With r2SCAN molecular dynamics, we obtain for the N primary knock-on atom (PKA) in Si<sub>3</sub>N<sub>4</sub> (one simulation in a 182-atom β-Si<sub>3</sub>N<sub>4</sub> cell at 0 K, 20.6 eV transferred to an atom outside the threefold axes with 3 bonds to Si, momentum tilted approx. 3° from [0001] and 34° from the direction of a bonded neighbour, N atom at forward distance 2.9 Å and lateral offset 0.1 Å) a number of atoms left out of place (interstitial, shifted or on another element's site) of 1, a number of atoms that took a like atom's site of 0.00 and a final distance of the struck atom from its site of 1.4 Å.